First-principles data

gaseous ZrCl3(OCH2CF3), name: trichloro(2,2,2-trifluoroethoxo)zirconium by ωB97M-V without VV10//ωB97X-D3(BJ) (remark: not checked against measurements) -> average static electronic dipole polarizability 16.9 Å3